{"compound": "AlN", "system": "N–Y complex (N(i)–Y(Al)), charge 0, spin 1/2, about Cs symmetry, nucleus: N with 4 Al at 1.85 to 1.91 Å, 2.72 Å from the atom with the most spin, mean of 2 alike", "method": "r2SCAN on HSE06 geometries", "remark": "in a test radical the isotropic part was over 25% off the all-electron value", "isotropic hyperfine parameter A_iso of ¹⁴N [MHz]": 2.18, "axial part b of the ¹⁴N hyperfine interaction (A∥ = a_iso + 2b) [MHz]": 0.86}
{"compound": "GaN", "system": "F–Mn complex (F(i)–Mn(Ga)), charge -1, spin 2, about Cs symmetry, nucleus: N with 1 Mn at 1.95 Å and 3 Ga at 1.95 to 1.96 Å, 1.95 Å from the atom with the most spin", "method": "PBEsol on HSE06 geometries", "isotropic hyperfine parameter A_iso of ¹⁴N [MHz]": -2.55, "axial part b of the ¹⁴N hyperfine interaction (A∥ = a_iso + 2b) [MHz]": -0.57, "¹⁴N quadrupole coupling constant e²qQ/h [MHz]": -0.45, "spin density integrated over the atom's Voronoi cell [electrons]": 0.026}
{"compound": "β-Si3N4", "system": "Si–Mg complex (SiN–MgSi), charge 0, spin 1/2, on the N site with 3 Si at a mean 1.73 Å, about Cs symmetry, nucleus: N with 3 Si at 1.75 to 1.87 Å and 1 Mg at 2.18 Å, 3.17 Å from the atom with the most spin", "method": "r2SCAN on HSE06 geometries", "remark": "in a test radical the isotropic part was over 25% off the all-electron value", "isotropic hyperfine parameter A_iso of ¹⁴N [MHz]": 6.96, "axial part b of the ¹⁴N hyperfine interaction (A∥ = a_iso + 2b) [MHz]": 0.60}